* LaLuO3 (P3m1), -1.5% uniaxial strain along [11-20]: DFT-PBEsol (remark: without LO-TO splitting) highest zone-center phonon 517 cm⁻¹
* monoclinic Ca2SrTe3 (#12), Immm ordering: DFT-HSE06 computed band gap 2.37 eV